DFT results

## (010)-oriented ZrMoN2 surface (Pnma), 6.1 Å thick film
HSE06 results
density of states within about 0.2 eV of the Fermi energy: 0.309 states/eV per atom

## MgSc6Sn (P-6m2)
PBEsol results
atomic volume: 23 Å³/atom

## (11-20)-oriented NbWSi2C4 surface (P3m1), 6.3 Å thick film
vdW-DF2 results
work function: 4.7 eV

## Ti2Ag (I4/mmm), Si substitutional on Ag (Si_Ag), 1-in-9 replacement
PBEsol results
density of states within about 0.4 eV of the Fermi energy: 0.886 states/eV per atom

## NaLiBa2H6 (P4/mmm), neutral Ba-on-Li antisite, 40-atom cell, from the pure elements
r2SCAN results
remark: doubtful
formation energy: 3.3 eV

## PbBrI (Pnma)
PBEsol+D3(BJ) results
theoretical minimum direct band gap: 2.608 eV

## (110)-oriented ZnCN2 surface (I-42d), 12.4 Å thick film
HSE06 results
electron affinity: 2.4 eV

## BaMnPF (P4/nmm), (100) surface, 3.9 Å film
HSE06 results
theoretical bandgap energy: 0.0 eV

## (010)-oriented In2Ga3P2Sb3 surface (Cm), 6.4 Å thick film
HSE06 results
mean nearest-neighbour distance: 2.487 angstrom
film thickness t from the outermost nuclear positions: 5.174 angstrom
minimum interatomic distance: 2.329 angstrom

## (0001)-oriented hexagonal close-packed Sn surface, 10.6 Å thick film
HSE06 results
work function: 4.2 eV
lab value: Sn (I41/amd): work function = 4.4 eV (clean surface in vacuum)

## InBiO4 (Cmmm), S substitutional on O (S_O) (next to 2 Bi and 1 In), 1-in-16 replacement
r2SCAN results
ΔE_sub: 2.8 eV

## (100)-oriented Pd3Ni surface (I4/mmm), 7.6 Å thick film
r2SCAN results
work function: 4.9 eV

## TiNb2Si2 (P4/mbm), In substitutional on Si (In_Si), 1-in-12 replacement
PET-OMat-S (machine-learned potential) results
ΔE_sub: 2.5 eV

## Ti2Ta2Co (I4/mmm), neutral Co antisite on the Ta site (Co_Ta), cell size N_atoms = 25
WC results
spin polarisation near the Fermi level: -1.16 %
largest atomic spin magnetic moment: 0.396 μ_B

## (010)-oriented HfTiV2O8 surface (Cmmm), 9.9 Å thick film
HSE06 results
remark: doubtful
electron affinity: 5.8 eV

## MnAlGe (I4mm)
r2SCAN results
elastic tensor component C44: 167.3 GPa
ν_VRH: 0.197
polycrystalline longitudinal elastic wave velocity v_l: 7.114 km/s
aggregate shear-wave velocity V_S: 4.371 km/s
elastic-constant Debye temperature T_D: 614.8 K

## CoNiGe, slab model of the (10-10) surface, ~11 Å thick, indexed on the ordered crystal's axes
PBEsol results
remark: doubtful
net spin moment: 0.2 μB/atom

## Ti3Ag4 (I4/mmm), neutral Ag antisite on the Ti site (Ag_Ti) (next to 6 Ag and 8 Ti), cell size N_atoms = 35
PBEsol+DMFT results
largest persistent d-electron local moment in the paramagnet: 0.672 μ_B
highest instantaneous on-site magnetic moment of the d electrons: 1.785 μ_B

## Ta6Ru5Rh (C2/m)
vdW-DF2 results
theoretical bandgap energy: 0.0 eV

## LaRhNiAl2 (P4/nmm), (100) surface, 4.3 Å film
PBEsol results
density of states within about 0.2 eV of the Fermi energy: 0.602 states/eV per atom

## Ag6BiPSe8 (F-43m)
r2SCAN results
density: 5.866 g/cc
mean nearest-neighbour distance: 2.495 angstrom
lattice constant a: 11.98 angstrom
average bond length from Bi to its 4 closest atoms: 2.657 angstrom
average bond length from P to its 4 closest atoms: 2.276 angstrom

## TiCo3 (C2/m)
PBEsol results
density of states within about 0.4 eV of the Fermi energy: 1.279 states/eV per atom
spin polarisation near the Fermi level: -46.76 %
largest atomic spin magnetic moment: 1.062 μ_B

## HfZr3C4 (R-3m), P substitutional on C (P_C) (next to 6 Zr), 1-in-16 replacement
PBEsol results
density of states within about 0.4 eV of the Fermi energy: 0.170 states/eV per atom

## MgTiNb2O8 (C2), neutral Nb-site vacancy (V_Nb) (4-fold site), cell size N_atoms = 24
AM05 results
theoretical max. energy gap near E_F: 1.859 eV
theoretical E_gap (HOMO-LUMO): 0.000 eV